Simulation summary

YScCdAg (space group P4mm) was studied in PBEsol (remark: without LO-TO splitting), where its highest optical phonon frequency at Γ equals 186 cm-1. Sr<sub>2</sub>ScTaO<sub>6</sub> (space group R-3) was studied in SevenNet-0+D3(BJ) (machine-learned potential) (remark: without LO-TO splitting), where its highest optical phonon frequency at Γ equals 814 cm-1. Within r2SCAN, KBiO2 (space group C2/c) (+3% biaxial strain in the (010) plane) (remark: without LO-TO splitting) is found to have a highest optical phonon frequency at Γ of 532 cm-1. Y2ScInN4 (space group Cmmm) (-2% uniaxial strain along [010]) was studied in r2SCAN (remark: without LO-TO splitting), where its highest optical phonon frequency at Γ equals 645 cm-1. CaSc<sub>2</sub>Pt<sub>3</sub> (space group P4/mmm) was studied in SOGGA (remark: without LO-TO splitting), where its highest optical phonon frequency at Γ equals 283 cm-1. Within HSE06, ScPt<sub>5</sub>Al<sub>2</sub> (space group I4/mmm) (remark: without LO-TO splitting) is found to have a highest optical phonon frequency at Γ of 363 cm-1. Within GFN1-xTB (tight binding), SiGe<sub>4</sub>C (space group P3m1) (at 4.5 GPa) (remark: without LO-TO splitting) is found to have a highest optical phonon frequency at Γ of 552 cm-1. Within HSE06, TaPtCuZn (space group F-43m) (remark: without LO-TO splitting) is found to have a highest optical phonon frequency at Γ of 178 cm-1.